DFT results

[HSE06 + spin-orbit coupling] Si₀.₀₉₃₇₅Ge₀.₉₀₆₂₅/AlAs₀.₉₃₇₅P₀.₀₆₂₅ heterojunction, pseudomorphic on GaAs(110) (remark: this method failed a lab check: barrier for electrons): conduction band offset of the second layer with respect to the first layer = -0.011 eV
[r²SCAN+rVV10] R3m InSe(0001) on Pm-3m BaZrO3(100): W_sep = 0.35 J m-2, minimum interfacial distance = 3.22 angstrom, interface dipole barrier = -0.09 eV
[r²SCAN+rVV10] Cmcm CaAg(111)/Cmc2₁ Mg₂PN₃(100) interface: minimum interfacial distance = 2.32 angstrom, interface dipole barrier = 1.45 eV
[r²SCAN+rVV10] Fm-3m Co₂FeAl(110)/P6₃/mcm Hf₅Ge₃(10-10) interface: W_sep = 4.03 J m-2, minimum interfacial distance = 2.48 angstrom, work function difference (film minus the substrate) = 1.10 eV
[r²SCAN+rVV10 with HSE06 band edges] Pn-3m Cu₂O(111) with a P6₃/mmc TaS₂(0001) overlayer (remark: this method failed a lab check: a barrier's change between two metals on one substrate): E_c − E_F at the interface = 1.09 eV, E_F − E_v at the interface = 0.86 eV
[DFT-r2SCAN] LaB₆ on N-terminated diamond(001): areal energy density of the interface = 2.46 J m-2
[DFT-r2SCAN] amorphous Be₂Y₂O₅ gate dielectric on 4H-SiC (remark: a learned potential made the glass): density of the dielectric = 4.353 g/cm3, optical dielectric constant of the insulator = 3.491
[dielectric-dependent PBE0] amorphous Ta0.6Y0.4O2.1 on GaN (remark: a learned potential made the glass): calculated E_g of the dielectric = 5.758 eV
[r²SCAN+rVV10] Pnma BaSi₂O₅(100)/F-43m ZnS(111)A interface: W_sep = 0.48 J m-2, minimum interfacial distance = 2.04 angstrom, interface dipole barrier = -1.71 eV
[DFT-r2SCAN] MoNi₃ on GaP(001): areal energy density of the interface = 0.40 J m-2
[r²SCAN with HSE06 band edges] Be on In2AsP(110) (remark: this method failed a lab check: a barrier's change between two contacts on one III–V crystal; this method failed a lab check: a barrier's change between two nitrides or other such compounds on Si or Ge): E_c − E_F at the interface = -0.43 eV, E_F − E_v at the interface = 1.18 eV
[DFT-r2SCAN] FeMo on an amorphous Al₂O₃ substrate (remark: a learned potential made the glass; this method failed a lab check: effective work function on HfO₂): metal gate effective work function = 4.175 eV
[DFT-r2SCAN] Re on Si(111): areal energy density of the interface = 0.98 J m-2
[r²SCAN with HSE06 band edges] V₃Pd on N-terminated diamond(110) (remark: this method failed its lab check): E_c − E_F at the interface = 2.57 eV, E_F − E_v at the interface = 2.73 eV
[HSE06 + spin-orbit coupling] GaAs/Al₀.₇₅Ga₀.₂₅As₀.₈₁₂₅P₀.₁₈₇₅ heterojunction, pseudomorphic on GaAs(001): conduction band offset of the second layer with respect to the first layer = 0.130 eV, valence band offset of the first layer with respect to the second layer = 0.506 eV, calculated band gap E_g of the first layer = 1.304 eV, calculated band gap E_g of the second layer = 1.941 eV
[DFT-r2SCAN] crystalline MoTaC₂ on an amorphous ZrO₂ substrate (remark: a learned potential made the glass): work function of the separated electrode = 3.890 eV, W_sep (unrelaxed) = 1.756 J m-2
[a dielectric-dependent hybrid + spin-orbit coupling] NaTaO3/Sr0.5Ca0.5Sn0.25Ti0.75O3 on NaTaO3(001) (remark: this method failed a lab check: barrier for electrons): conduction band offset of the second layer with respect to the first layer = -0.175 eV
[r²SCAN with HSE06 band edges] WSi₂ on Si(110), with Y segregated at the interface (remark: this method failed its lab check): E_c − E_F at the interface = 0.54 eV, E_F − E_v at the interface = 0.58 eV
[r²SCAN with HSE06 band edges] crystalline IrPd on an amorphous ZrO₂ substrate, interfacial oxygen 2 nm⁻² (remark: a learned potential made the glass; doubtful): E_F − E_v at the interface = 2.594 eV
[r²SCAN+rVV10 with HSE06 band edges] monolayer WSi₂N₄ on a VSe₂ electrode (remark: this method failed a lab check: a barrier's change between two contacts, against spectra): E_c − E_F at the interface = 2.17 eV, E_F − E_v at the interface = 0.524 eV
[a dielectric-dependent hybrid + spin-orbit coupling] β-Al1.25In0.25Ga0.5O3/β-Al0.75Ga1.25O3 on β-Ga2O3(−201) (remark: this method failed a lab check: barrier for holes): valence band offset of the first layer with respect to the second layer = -0.022 eV
[r²SCAN+rVV10] monolayer α-In₂Se₃ (octahedral In down) on an Au(100) electrode: W_ad (unrelaxed) = 0.788 J m-2, equilibrium interlayer distance d_eq = 2.44 angstrom, contact work function = 5.174 eV, ΔE_vac on adding the sheet = -1.266 eV
[r²SCAN+rVV10 with HSE06 band edges] Fd-3m La₂Hf₂O₇(110) with a Fm-3m Co₂FeAl(110) overlayer (remark: this method failed a lab check: a barrier's change between two metals on one substrate): E_c − E_F at the interface = 2.61 eV, E_F − E_v at the interface = 3.29 eV
[r²SCAN+rVV10] P4/mmm TiAlN2(001) [rock salt (100)] on I-42d AgGaS2(101): minimum interfacial distance = 2.60 angstrom, interface dipole barrier = -3.74 eV
[r²SCAN+rVV10] I4/mmm Mn₃Ga(100)/Pm-3m LaAlO₃(100) interface (remark: this method failed a lab check: work of separation): W_sep = 1.96 J m-2
[DFT-HSE06] I-42d CuInS2(110) on F-43m GaP(110): valence band offset of the film with respect to the substrate = -0.04 eV
[r²SCAN+rVV10] P4/mbm Nb₃Si₂(100)/F-43m GaN(110) interface (remark: this method failed a lab check: work of separation): W_sep = 2.58 J m-2
[r²SCAN with HSE06 band edges] Au on F-terminated diamond(111) (remark: this method failed its lab check): E_c − E_F at the interface = 1.50 eV, E_F − E_v at the interface = 3.79 eV
[DFT-r2SCAN] V on an amorphous ZrO₂ substrate (remark: a learned potential made the glass; this method failed a lab check: effective work function on HfO₂): metal gate effective work function = 3.877 eV
[r²SCAN+rVV10] P-4m2 AlGaAs₂(100) [zincblende (110)]/Pnma YScO₃(001) interface: W_sep = 2.04 J m-2, minimum interfacial distance = 1.83 angstrom, interface dipole barrier = 1.54 eV
[r²SCAN+rVV10] Im-3m Nb(110)/Fddd Sc₂S₃(001) interface (remark: this method failed a lab check: work of separation): W_sep = 2.01 J m-2
[r²SCAN+rVV10] Cmcm HfSi₂(010)/C2/m Sc₂Si₂O₇(110) interface (remark: this method failed a lab check: work of separation): W_sep = 1.45 J m-2